Calculated properties

Calculations on a Si-for-N substitution in Sr2H3NO6 (P-62m, No. 189) (16.7% Si doping) with HSE06 yield a calculated widest gap near the Fermi level of 4.639 eV, a calculated gap between filled and empty levels of 0.338 eV, a net spin moment of the cell of 1 μB and a largest spin moment on one atom of 0.221 μB.